1. Cs<sub>2</sub>As<sub>2</sub>O<sub>5</sub> (P1): DFT-HSE06 calculated band gap 5.29 eV
2. Ag<sub>3</sub>TeS<sub>3</sub>Br (R3m): DFT-HSE06 calculated band gap 2.14 eV
3. NH<sub>4</sub>AsO<sub>2</sub> (P2<sub>1</sub>/c): DFT-HSE06 calculated band gap 4.89 eV
4. Bi<sub>4</sub>Nb<sub>2</sub>O<sub>11</sub> (P-1): DFT-HSE06 calculated band gap 3.48 eV
5. PrUO4 (R-3m): DFT-HSE06 (remark: 4f levels left out) calculated band gap 2.79 eV
6. SrMgPd<sub>2</sub>Ga<sub>2</sub> (P-3m1): DFT-r2SCAN calculated band gap 0.00 eV
7. Ca3Fe4Ga4 (I-43m): DFT-r2SCAN calculated band gap 0.00 eV
8. Rb<sub>3</sub>Ba<sub>2</sub>PuO<sub>6</sub> (C2/m): DFT-HSE06 calculated band gap 3.05 eV
9. Dy(H<sub>2</sub>PO<sub>2</sub>)<sub>3</sub> (C2/m): DFT-HSE06 (remark: 4f levels left out) calculated band gap 6.73 eV
10. AsSeS (C2/m): DFT-HSE06 calculated band gap 0.72 eV
11. Fr<sub>3</sub>VOF<sub>5</sub> (I4mm): r²SCAN+U calculated band gap 2.30 eV
12. HfFe<sub>2</sub>Si<sub>2</sub> (I4/mmm): DFT-HSE06 calculated band gap 0.00 eV
13. Na<sub>3</sub>Pu<sub>2</sub>TiS<sub>6</sub> (C2/m): DFT-r2SCAN calculated band gap 0.10 eV
14. Cs<sub>4</sub>PbU<sub>3</sub>S<sub>12</sub> (Im-3m): r²SCAN+rVV10 calculated band gap 0.68 eV
15. BaTa<sub>8</sub>O<sub>14</sub> (Pbam): DFT-r2SCAN calculated band gap 0.50 eV
16. La4Br5Cl (C2/m): DFT-HSE06 calculated band gap 0.00 eV